{"compound": "diamond cubic Si", "space_group": "Fd-3m", "system": "Te on Si's site next to a vacancy of Si, charge +1, spin 1/2, about Cs symmetry, nucleus: Si with 4 Si at 2.35 to 2.36 Å, 3.83 Å from the atom with the most spin, mean of 2 alike", "method": "hybrid DFT (HSE06)", "remark": "the isotropic part lacks core polarization", "²⁹Si isotropic hyperfine coupling constant [MHz]": -26.8, "²⁹Si anisotropic hyperfine parameter b (with A∥ = a + 2b) [MHz]": -5.01}
{"compound": "4H-SiC", "space_group": "P63mc", "system": "interstitial O next to interstitial O, 4H polytype, charge +1, spin 1/2, about Cs symmetry, nucleus: Si with 4 C at 1.81 to 1.89 Å, 1.81 Å from the atom with the most spin, mean of 2 alike", "method": "DD-PBE0 on HSE06 geometries", "remark": "this charge is never the stable one; the isotropic part lacks core polarization", "²⁹Si isotropic hyperfine coupling constant [MHz]": 22.2, "²⁹Si anisotropic hyperfine parameter b (with A∥ = a + 2b) [MHz]": 0.93}
{"compound": "beta-Si3N4", "space_group": "P63/m", "system": "C on N's site next to C on N's site, charge -1, spin 1/2, on the N site with 3 Si at a mean 1.73 Å and the N site with 3 Si at a mean 1.73 Å, about C3h symmetry, nucleus: Si with 4 N at 1.73 Å, 3.88 Å from the atom with the most spin, mean of 3 alike", "method": "r2SCAN on HSE06 geometries", "remark": "this charge is never the stable one; the isotropic part lacks core polarization", "²⁹Si isotropic hyperfine coupling constant [MHz]": 0.97, "²⁹Si anisotropic hyperfine parameter b (with A∥ = a + 2b) [MHz]": 0.17}
{"compound": "alpha-quartz SiO2", "system": "B–Mg defect pair (B(Si)–Mg(Si)), charge 0, spin 1/2, about C1 symmetry, nucleus: Si with 4 O at 1.57 to 1.66 Å, 4.27 Å from the atom with the most spin", "method": "DD-PBE0 on HSE06 geometries", "remark": "the isotropic part lacks core polarization", "²⁹Si isotropic hyperfine coupling constant [MHz]": -0.40, "²⁹Si anisotropic hyperfine parameter b (with A∥ = a + 2b) [MHz]": -0.24}